At the r2SCAN with a full core hole level, an O atom (neighbours Zn at 1.97 Å (which has 4 O), Zn at 2.13 Å (5 O), In at 2.18 Å (6 O), In at 2.21 Å (5 O)) in amorphous InGaZnO4 generated with a cooling rate of 3 K/ps (melt-quench model no. 8, without defects, 1 eV smearing, energy calibration from the experimental ZnO peak position) (remark: not checked against measurements; a learned potential made the glass) shows a peak cross-section of the O K-edge absorption (1st of 3 peaks) of 1.30 Mb, a peak cross-section of the O K-edge absorption (2nd of 3 peaks) of 0.55 Mb and a peak cross-section of the O K-edge absorption (3rd of 3 peaks) of 0.44 Mb.